DFT results

Task: estimate the PBEsol on HSE06 geometries result for a gallium-site vacancy in monoclinic Ga2O3 (charge -2, spin 1/2, on the Ga site with 4 O at a mean 1.84 Å, about Cs symmetry, nucleus: Ga with 4 O at 1.83 to 1.87 Å, 4.29 Å from the atom with the most spin) (remark: the state is in doubt).
Answer: quadrupole coupling eQVzz/h of ⁶⁹Ga 14.8 MHz and net spin on the atom (in its Voronoi cell) 0.000 electrons